Crystal & Space group & Method & Remark & Magnetic moment [μB/atom] \\
\hline
PuFeAl & P$\bar{6}$2m, no. 189 & r2SCAN & the magnetic order is undecided & 1.11 \\
Al3CrO6 & R3 & r2SCAN & - & 0.00 \\
TlNb$_{6}$Se$_{8}$ & P$\bar{3}$, no. 147 & r2SCAN & - & 0.00 \\
TlV2Cl8 & P-1 & r2SCAN & the magnetic order is undecided & 0.27 \\
hexagonal Ga$_{2}$S$_{3}$ & - & r2SCAN & - & 0.00 \\
SrZnB$_{2}$O$_{5}$ & C2, no. 5 & r2SCANh & - & 0.00 \\
Ta$_{6}$S & P$\bar{1}$, no. 2 & r2SCAN & - & 0.00 \\
La$_{2}$Ni$_{2}$Rh & Cmce, no. 64 & r2SCAN & - & 0.00 \\
BaAg$_{3}$Al$_{2}$ & Cmcm, no. 63 & r2SCAN+rVV10 & - & 0.00 \\
A15 Zr$_{3}$Au & - & r2SCAN+rVV10 & - & 0.00 \\
Pt$_{2}$RhGe & Fmmm, no. 69 & r2SCAN & - & 0.00 \\
BaTm$_{2}$NiO$_{5}$ & Immm, no. 71 & r2SCAN+U & 4f moments left out & 0.00 \\
HfS$_{2}$ & P$\bar{3}$m1, no. 164 & r2SCAN & - & 0.00 \\
CuInSeS & I2$_{1}$2$_{1}$2$_{1}$, no. 24 & r2SCAN+rVV10 & - & 0.00 \\
Cd5TeSe4 & P3m1 & r2SCAN+rVV10 & - & 0.00 \\
1T-ZrS$_{2}$ & P$\bar{3}$m1, no. 164 & r2SCAN+rVV10 & - & 0.00 \\
Na2GeS3 & P-1 & r2SCAN+rVV10 & - & 0.00 \\
Sr$_{7}$W$_{4}$O$_{19}$ & C2/m, no. 12 & HSE06 & - & 0.00 \\
HfSiO$_{4}$ & I4$_{1}$/amd, no. 141 & r2SCAN+rVV10 & - & 0.00 \\
ZnAlPS & R3m, no. 160 & r2SCAN+rVV10 & - & 0.00 \\
LiBa2CuN2 & P42/mnm & r2SCAN+rVV10 & - & 0.00 \\
Nb$_{4}$InC$_{2}$ & Cmcm, no. 63 & r2SCAN & - & 0.00 \\
In$_{5}$Se$_{8}$ & P$\bar{4}$2m, no. 111 & r2SCAN+rVV10 & the magnetic order is undecided & 0.08 \\
MnFe5Co6 & Immm & r2SCAN & - & 2.39 \\
NbTe$_{5}$ & Cmcm, no. 63 & vdW-DF3-opt2 & - & 0.00 \\
YCrGeO$_{5}$ & Pbam, no. 55 & r2SCAN+U & - & 0.00 \\
ordered Sb$_{2}$Te$_{1.5}$Se$_{1.5}$ & P2$_{1}$/m, no. 11 & r2SCAN+rVV10 & - & 0.00 \\
MnFe$_{3}$Nb$_{8}$O$_{24}$ & P2, no. 3 & r2SCAN+U & the magnetic order is undecided & 0.19 \\
Bi2InTe4 & R-3m & r2SCAN+rVV10 & - & 0.00 \\
MoPt$_{4}$ & I4/m, no. 87 & r2SCAN & - & 0.00 \\
α-quartz BeF$_{2}$ & P3$_{1}$21, no. 152 & rev-vdW-DF2 & - & 0.00 \\
Sr$_{2}$SiS$_{4}$ & P2$_{1}$/m, no. 11 & HSE06 & - & 0.00 \\